Computed values

vdW-DF-C09 predicts that LuHBr2 (P63/mmc) has a theoretical band gap Eg of 3.37 eV.

PBEsol predicts that Sc2Al3Ge (R-3m) has a ρλ along the c-axis of 26.11 10⁻¹⁶ Ω m², a Poisson's ratio from the Hill-averaged bulk and shear moduli of 0.195, a longitudinal wave speed cL in a polycrystal of 6.989 km s⁻¹, a S-wave velocity of the polycrystalline material of 4.301 km s⁻¹ and a θD^el of 545.3 K.

In experiments on Pb2O3 (P21/c), the formation enthalpy is -491.7 kJ/mol (298 K). r2SCAN predicts that Pb₂O₃ (#14) has a formation enthalpy of -1.10 eV atom⁻¹.

PBEsol gives SnAl₂In (#225) a lowest Γ-point phonon frequency excluding acoustic modes (imaginary reported as negative) of 94.79 cm^-1.

HSE06 predicts that Sr6Bi3IBr2 (C2/m) (+3% biaxial strain in the (001) plane) has a theoretical band gap Eg of 1.36 eV.

rev-vdW-DF2 predicts that PdPtTe₃S (#156) has a volume of 23.7 Å^3/atom.

PBEsol+D3(BJ) predicts that BeK₂O₂ (#139) has a theoretical minimum direct band gap of 2.804 eV.

r2SCAN+SOC gives NbInSn (Cmcm) an electronic density of states near the Fermi level (within about 0.2 eV) of 0.336 states/eV per atom.

PET-MAD-S 1.6+D3(BJ) (machine-learned potential) gives BeKAs (#187) a bulk modulus of 45 GPa.

HSE06 predicts that SnCo₂Fe₈Si (#139) has a theoretical band gap Eg of 0.00 eV.

PBEsol predicts that Cu₂MgGeTe₂Se₂ (#42) has a volume of 24.9 Å^3/atom.

rev-vdW-DF2 predicts that ordered Ba₀.₅Sr₀.₅Cl₂ (#166) has a formation enthalpy of -2.77 eV atom⁻¹.